formula & case & method & remark & change in supercell dipole along the outward surface normal, from the pre-reaction surface to the post-reaction surface free of gaseous products [e Å] \\
\hline
(100)-oriented Si₀.₅Ge₀.₅ with a 2×1 surface whose dimer atoms each carry one F & etch step (*Ge)(*Si)(*SiF)GeF + F2(g) → (*Ge)(*SiF)GeF2 + *SiF (F2 breaking the Ge-Si back bond), Ge site, starting neighbours F 1.75 Å, Si 2.40 Å, Si 2.47 Å, Ge 2.44 Å, the 2.40 Å bond breaks, 1.22 nm² surface cell & r2SCAN+rVV10 & one random arrangement of the alloy & -0.10 \\